Computed values

At the r2SCAN, from the optical spectrum level, KNaCaCuO2 (I-4m2) shows a plasma energy of the free electrons of 2.57 eV.
At the r2SCAN, from the optical spectrum level, ScTiN2 (R-3m) (wavelength: 633, thickness: 10) shows a plasma energy of the free electrons of 5.74 eV.
According to r2SCAN, from the optical spectrum, β-tantalum (P4_2/mnm) has a plasma energy of the free electrons of 1.75 eV. Experiment gives Ta (Im-3m) a plasma energy of 6.2 eV.
At the r2SCAN+rVV10, from the optical spectrum level, RbB4N4 (P-6m2) shows a plasma energy of the free electrons of 2.41 eV.
At the r2SCAN+rVV10, from the optical spectrum level, Ta5As4 (I4/m) shows a plasma energy of the free electrons of 2.71 eV.
According to r2SCAN, from the optical spectrum, Li2PdSn (F-43m) has a plasma energy of the free electrons of 7.32 eV.
At the r2SCAN, from the optical spectrum level, MgHf2S4 (Fd-3m) shows a plasma energy of the free electrons of 3.39 eV.
At the r2SCAN+rVV10, from the optical spectrum level, ZnB4N4 (P-3m1) shows a plasma energy of the free electrons of 3.05 eV.
At the r2SCAN, from the optical spectrum level, Ca2Te5Cl2 (Cmcm) shows a plasma energy of the free electrons of 6.58 eV.
According to r2SCAN, from the optical spectrum, HgSbP (P3m1) has a plasma energy of the free electrons of 5.06 eV.
According to r2SCAN, from the optical spectrum, SrB5C (P4mm) has a plasma energy of the free electrons of 5.42 eV.
At the r2SCAN, from the optical spectrum level, RbNaAu4 (F-43m) shows a plasma energy of the free electrons of 4.99 eV.
According to r2SCAN, from the optical spectrum, Li3CuS8 (P2_12_12) has a plasma energy of the free electrons of 2.82 eV.
At the r2SCAN+rVV10, from the optical spectrum level, Y4BiMgSe4 (I4/m) shows a plasma energy of the free electrons of 4.01 eV.
At the r2SCAN, from the optical spectrum level, Sr4La5C18 (C2/m) shows a plasma energy of the free electrons of 3.36 eV.
According to r2SCAN, from the optical spectrum, Cs2Co3NbS4 (C222) (wavelength: 633, thickness: 10) has a plasma energy of the free electrons of 1.42 eV.
According to r2SCAN, from the optical spectrum, Mg2PdAg (Fm-3m) has a plasma energy of the free electrons of 8.31 eV.
According to r2SCAN, from the optical spectrum, Zr3C2Br2 (P-3m1) has a plasma energy of the free electrons of 2.54 eV.
According to r2SCAN, from the optical spectrum, YSiS (P3m1) (wavelength: 633, thickness: 10) has a plasma energy of the free electrons of 3.17 eV.
According to r2SCAN, from the optical spectrum, LiPd2Sn (Fm-3m) has a plasma energy of the free electrons of 7.62 eV.
At the r2SCAN, from the optical spectrum level, LaSm2Th4N7 (P6_3/mmc) shows a plasma energy of the free electrons of 3.76 eV.
According to r2SCAN, from the optical spectrum, SrCaVMoO6 (P2_1) (wavelength: 633, thickness: 10) has a plasma energy of the free electrons of 2.21 eV.
According to r2SCAN, from the optical spectrum, α-thorium disilicide has a plasma energy of the free electrons of 5.85 eV.
At the r2SCAN, from the optical spectrum level, Y3Ge7 (Cmmm) shows a plasma energy of the free electrons of 4.53 eV.